Calculated properties

RPBE on rescaled r2SCAN geometries predicts that H trapped at a vacancy of Ir in IrAl (Pm-3m) (H next to 1 Ir and 4 Al, including the vacancy's formation, H taken from H2 gas, removed Ir referred to the pure element) (remark: not checked against measurements; the real crystal is probably full of vacancies, unlike this ideal one) has a solution energy E$_{sol}$ excluding zero-point energy of 1.40 eV and a ZPE-corrected solution energy (ZPE from r2SCAN) of 1.48 eV.
r2SCAN+rVV10 predicts that a surface Ni atom (bonded to 6 Al and 4 Ni, and to Ga of the adsorbate; 0.2 Å below the adsorbate-free surface's top heavy atom) beside reacted GaCl3 (split into Cl2Ga (on Al and Ni) and Cl (on Al and Ni)) on clean NiAl(110) (surface concentration Γ = 1.08 nm⁻²) (remark: other products may be lower) has a minimum bond distance r$_{min}$(Ni–Al) of 2.41 Å, a longest Ni-Al bond distance of 2.59 Å, a minimum Ni–Ni bond length of 2.76 Å, a longest Ni–Ni bond length of 2.82 Å and a Ni–Ga(ads) bond length of 2.25 Å.
r2SCAN+rVV10 on r2SCAN geometries predicts that the recoil ejection of Al from the surface of bare α-Al2O3(0001) (kick along the outward normal to the Al atom, which has 6 Al-O bonds to the surface and lies 1.01 Å below the highest atom, 1.37 nm² cell at 0 K) (remark: not checked against measurements) has a frozen-geometry removal energy E$_{rem}$ of neutral Al of 17.02 eV.
optB88-vdW//rev-vdW-DF2 gives the elementary step Al(CH$_3$)$_2$ClF* + * → Al(CH$_3$)ClF* + CH$_3$* on Al-terminated RuAl(100) (remark: this method puts whole depositions too far uphill) a Δ$_r$E for separately adsorbed species of -0.07 eV.
HSE06 hybrid DFT predicts that a P interstitial in w-aluminum nitride (remark: a lower state may be missing; this method missed its lab check on levels) has a zero-phonon line (ZPL) for electron capture at q = +1 of 3.01 eV, a Franck–Condon shift for electron capture at charge +1 of 3.06 eV, a mean phonon energy of the q → q − 1 electron-capture transition with q = +1 of 40 meV, a S (Huang–Rhys, lower bound) for e⁻ capture at q = +1 of 76.8 and a classical ΔE$_b$ for nonradiative electron capture at charge +1 of 0.00 eV.
LAK on r2SCAN geometries predicts that an O atom (bonded to 2 In and 1 Ga; to 3 In and 1 Ga without the defect; 2.24 Å from the defect) at an O vacancy (charge +2; the missing O was bonded to 3 In and 1 Ga; nearest metals In at 2.1 Å, Ga at 2.3 Å, In at 2.5 Å, In at 3.0 Å and Ga at 3.3 Å) in amorphous InGaZnO4 (remark: such values missed their lab check; a learned potential made the glass; includes a lasting rearrangement of the glass) has a nuclear quadrupole coupling constant C_Q of ¹⁷O of 5.81 MHz.
PBEsol ΔSCF on r2SCAN geometries gives a pair made of a Zn-on-Ga substitution and a H interstitial in wurtzite gallium(III) nitride (P6$_3$mc) (charge 0, atom: N with 3 Ga at 1.91 to 1.95 Å and 1 Zn at 1.94 Å, 1.9 Å from the defect) (remark: such values missed their lab check) a ΔE$_B$(N 1s) relative to the perfect crystal of -0.24 eV.
r2SCAN+rVV10 predicts that Ta(NtBu)(NMe2)3 adsorbed on α-cristobalite SiO2(101) with 4.9 single silanols per nm² (coverage 0.61 per nm², reacted: TaC10H29N4 (with H2 from the surface, on O)) (remark: this method missed its lab check; other products may be lower) has an E$_{ads}$ for reactive adsorption from the gas phase (negative if exothermic) of -2.77 eV.
a mean-field microkinetic model on RPBE//rev-vdW-DF2 (worse than guessing on published processes) predicts that thermal (plasma-free) ALD of Ir on Ir(111), IrCl(CO)$_3$ + Zn(C$_2$H$_5$)$_2$ chemistry (doses: 10 Pa for 2 s then 100 Pa for 10 s, with 5 s purges) (remark: this model missed its lab check; the model has no sink for the precursor's carbon, so any that stays limits growth; no sign that the precursor is stable) has an upper temperature limit of the ALD window (scanned from 50 to 400 °C) of 200 °C.
transition-state theory on ωB97M-V//PBE0-D3(BJ) gives the gas-phase reaction RuHF4 → RuF3 + HF (remark: not checked against measurements; a lower saddle may have been missed) a log10 k$_{uni}$ (s⁻¹) in the high-pressure limit at 200 °C of 7.0, a log10 k$_{uni}$ (s⁻¹) in the high-pressure limit at 300 °C of 8.2 and a log10 k$_{uni}$ (s⁻¹) in the high-pressure limit at 400 °C of 9.1.
DFT (PBEsol) predicts that Ru on a lattice site in Al (aluminum) (Fm$\bar{3}$m) (remark: this method missed its lab check) has an isotropic elastic dipole (positive for lattice expansion) of -5.2 eV.
RPBE//r2SCAN+rVV10 predicts that the reaction Hf* + 4 F* + 2 CO(g) → Hf vacancy + HfF4(CO)2(g) at a top Hf atom (originally bonded to already come out onto the surface, 6.3 Å from its site, and has 6 F) on m-HfO$_2$($\bar{1}$11) fluorinated to 18.3 F per nm² (rebuilt surface structure, A$_{cell}$ = 1.31 nm²) (remark: not checked against measurements; the surface has many rebuilt forms, and lower ones may exist; the surface is metastable, as it has a lower form) has a total reaction energy per atom removed of 0.89 eV.
RPBE on rescaled rev-vdW-DF2 geometries predicts that C in place of one Ta atom 1.2 Å below the Si-terminated TaSi2(10-12) surface (C relaxes off the site) (remark: the same calculation in rev-vdW-DF2 missed its lab check on pure metals; metastable, as the impurity lies lower away from the site; reference state: a host atom moved far off its site; reference state: metastable, as the impurity lies lower away from the site) has a segregation energy ΔE$_{seg}$ referenced to a like site 4.2 Å beneath the surface (negative values favour this site) of -1.80 eV.
rev-vdW-DF2 gives Br in place of one Mo atom 3.1 Å below the Si-terminated tetragonal MoSi2(112) surface (Br relaxes off the site) (remark: this method missed its lab check on pure metals; metastable, as a structure with a displaced host atom lies over 1 eV lower) an incorporation energy of Br in place of Mo (Br supplied by gaseous HBr minus ½ H$_2$, displaced atom going to crystalline Mo) of 5.83 eV.
LAK on r2SCAN geometries predicts that an In atom (bonded to 5 O; 2.51 Å from the defect) at interstitial H (charge +1; as a hydroxyl; nearest metals Ga at 2.3 Å, In at 2.5 Å, In at 2.5 Å, Ga at 2.7 Å and Ga at 2.9 Å) in amorphous indium gallium oxide with an atomic In:Ga ratio of 1:2 (remark: such values missed their lab check, which had only other elements; a learned potential made the glass) has a ¹¹⁵In quadrupole coupling C_Q (eQV_zz/h) of -276 MHz.
scalar-relativistic LDA predicts that an isolated pair of neutral Tc and Pb atoms (lowest electronic state found, relative to the separate atoms) (remark: not checked against measurements; lacks spin-orbit coupling, which matters here) has an interaction energy at a separation of 1.8 Å of 6.926 eV, an interaction energy at a separation of 2 Å of 0.107 eV, an interaction energy at a separation of 2.2 Å of -2.781 eV and an interaction energy at a separation of 2.4 Å of -3.717 eV.
rev-vdW-DF2 gives gaseous C13H36Si4 (SMILES C[Si](C)(C)C([Si](C)(C)C)([Si](C)(C)C)[Si](C)(C)C) (from the crystal with space group P213, 4 formula units per primitive cell) a permanent dipole moment of 0.00 D, a lowest normal-mode frequency (harmonic) of 108 cm^-1 and a mean r(Si–C) of 1.900 Å.
r2SCAN+rVV10 predicts that polar orthorhombic (Pca21) ZrO2 with Sr on 3.12% of the cation sites and compensating vacancies on 1.56% of the O sites ((111) film at 0% biaxial strain, one quasi-random Zr31SrO63 cell) has a cell volume normalised by the number of cation sites of 34.15 Å3, a mean polar displacement of the anions from their fluorite sites of 0.281 Å and a mean of the two in-plane normal stresses (positive in tension) of 0.0 GPa.
rev-vdW-DF2//r2SCAN+rVV10 gives the etch step (*Si)SiF3 + F2(g) → *SiF + SiF4(g) (F2 breaking the last Si-Si back bond; once the site has reacted with 2 F2) on Si(111) terminated with one F per outermost Si atom (lateral cell area of 1.15 nm²) (remark: not checked against measurements; an adsorbed atom starts beneath the surface) a pre-reaction adsorption energy, negative for a bound state of -0.06 eV and a lowest reaction energy found among the sites, separated reactants to separated products of -7.93 eV.
PBE0-D3(BJ)//ωB97X-D3(BJ) gives gas-phase negative ion formation via e⁻ + MoF$_2$Cl$_3$ → MoFCl$_3$ + F⁻ (remark: not checked against measurements) a thermochemical reaction threshold ΔE(0 K) of 0.21 eV.
RPBE//r2SCAN+rVV10 gives the reaction La(py)* + 3 F* → La vacancy + LaF3(py)(g) (py = pyridine) at a top La atom (originally bonded to 9 F) on (0001) LaF$_3$ surface (lateral cell area of 1.33 nm²) (remark: not checked against measurements) a desorption energy of the volatile etch product of 2.42 eV.
r2SCAN molecular dynamics gives one impact of a neutral 6.8 eV Xe atom on clean Pt(111) surface (polar angle of incidence 30°, impact parameters of 1.38 Å and 1.12 Å with respect to two first-layer Pt atoms, surface temperature 0 K, depth counted downward from the top host atom) (remark: one trajectory, not a mean) a PE gain (t = 1.3 fs) of -0.07 eV, a PE gain (t = 24 fs) of -0.11 eV, a PE gain (t = 44.4 fs) of -0.07 eV, a PE gain (t = 65 fs) of 0.38 eV, a PE gain (t = 87.8 fs) of 2.85 eV and a PE gain (t = 93.5 fs) of 3.24 eV.
r2SCAN+rVV10 gives the reaction [S]* + Mo(NtBu)2(NMe2)2 → NMe2* + [S]Mo(NtBu)2(NMe2)* (Mo(NtBu)2(NMe2)2 = bis(tert-butylimido)bis(dimethylamido)molybdenum) at a full inhibitor layer of butanethiol (bound by BuSH → C4H9* + S* + ½ H2; 2.7 per nm²) on clean W(110) surface (lateral cell area: 1.48 nm²) (remark: not checked against measurements; an unconfirmed saddle) a ΔE$_{TS}$ (vs. separated reactants) of 1.03 eV and an energy barrier with respect to the adsorbed state of 1.91 eV.
HSE06+rVV10 on r2SCAN+rVV10 geometries gives one Re atom on a free-standing graphene membrane with a H-terminated nanopore made by removing one six-membered ring, with 6 rim atoms bearing one H each (remark: the same calculation in r2SCAN+rVV10 missed its lab check; a second code binds it more weakly; a lower state that displaces an atom of the sheet isn't counted) an E$_{bind}$ at the most favourable binding site, free-atom reference, positive when bound of 0.55 eV.
scalar-relativistic Hartree-Fock predicts that the isolated neutral Cd–Cd diatomic system (head-on impact, CM-frame energies, lowest electronic state obtained) (remark: not checked against measurements) has a distance of closest approach at 1 eV of 2.592 Å, a distance of closest approach at 3 eV of 2.197 Å, a distance of closest approach at 10 eV of 1.831 Å, a distance of closest approach at 30 eV of 1.536 Å, a distance of closest approach at 100 eV of 1.244 Å and a distance of closest approach at 300 eV of 0.973 Å.
scalar-relativistic MP2 gives the tellurium–iodine neutral-atom pair in isolation (unrestricted formalism, lowest electronic state obtained) (remark: unlike r2SCAN's) a net unpaired electron count at an internuclear distance of 0.9 Å of 3.
r2SCAN meta-GGA predicts that a Zn atom (bonded to 4 O and 1 H; to 4 O without the defect; 1.74 Å from the defect) at an O vacancy holding two H (charge 0; as two H on metals; the missing O was bonded to 4 In; nearest metals In at 2.3 Å, In at 2.6 Å, In at 2.6 Å, In at 2.8 Å and Zn at 3.0 Å) in amorphous indium zinc oxide with an atomic In:Zn ratio of 1:2 (remark: such values missed their lab check; a learned potential made the glass) has a C_Q (e²qQ/h) of ⁶⁷Zn of -13.5 MHz and an asymmetry parameter of the nuclear quadrupole interaction of 0.63.
r2SCAN meta-GGA predicts that an O atom (bonded to 2 In and 2 Zn at 2.00 to 2.21 Å) in amorphous oxide with a metal composition of In:Ga:Zn = 3:1:2 (non-defective cell, melt-quench realization 5) (remark: such values missed their lab check; a learned potential made the glass) has a nuclear quadrupole coupling constant C_Q of ¹⁷O of 2.34 MHz and an asymmetry parameter of the nuclear quadrupole interaction of 0.27.
harmonic transition-state theory on r2SCAN+rVV10//rev-vdW-DF2 gives NH$_3$* → NH$_2$* + H* on EtCp-precovered Ru(0001) (1.3 EtCp/nm²) (simulation cell of 1.59 nm² in the surface plane) (remark: the same calculation in rev-vdW-DF2 missed its lab check on clean surfaces' barriers) a log10 k$_{fwd}$ (s⁻¹) at 200 °C of 1.2, a log10 k$_{fwd}$ (s⁻¹) at 300 °C of 3.3, a log10 k$_{fwd}$ (s⁻¹) at 400 °C of 4.7 and a log10 of the backward rate constant in site⁻¹ s⁻¹ at 300 °C and unit coverages of 0.6.
ωB97M-V/SMD//B3LYP-D4 gives the fourth intermediate in the aqueous cleavage of the Si-N bond of Si(NH2)3-NH2 (a cluster model of silicon nitride) by HF with acetic acid (3 further explicit waters, etchant at 1 mol/L, its parts already together, associative path; at this point: adduct) a Si(central)–N(leaving) Wiberg index of 0.43, an IAO partial charge of the central Si of 1.76 e and an IAO charge on the leaving N of -0.75 e.
LAK on r2SCAN geometries predicts that SnO2 (P42/mnm) with Nb on 6.25% of the Sn sites (1.7×10²¹ cm⁻³) (periodic array of neutral dopants, at the undoped r2SCAN lattice, no spin-orbit coupling) (remark: not checked against measurements; dopant states pin the Fermi level, so the carrier count is an estimate) has an electron Fermi energy (E$_F$ − E$_c$) from the unperturbed host band structure at the same carrier concentration of 0.344 eV and a DOS at the Fermi level in the rigid-band approximation (undoped host, same electron density) of 5.7e+20 per eV per cm³.
HSE06-D3//r2SCAN+rVV10 predicts that SiMe4 adsorbed on Ge(100)-(2×1), with one H on each dimer atom (coverage 0.78 × 10¹⁴ cm⁻², molecular state) (remark: not checked against measurements) has an adsorption energy, defined as E(adsorbate/surface) − E(surface) − E(free adsorbate) of -0.41 eV.